Computed values

Rb2K4O (space group P-6m2)
functional: r²SCAN
mass per unit volume: 1.20 g cm⁻³
decomposition energy (negative if stable): 40 meV/atom
atomization energy per atom: 1.57 eV per atom
D(E_F): 0.51 per eV per atom

rutile PtO2 (space group P4_2/mnm, no. 136)
functional: r²SCAN
E_form: -0.59 eV per atom
lab value: PtO2 (phase not stated): formation enthalpy -133.3 kJ/mol, or -0.4605 eV/atom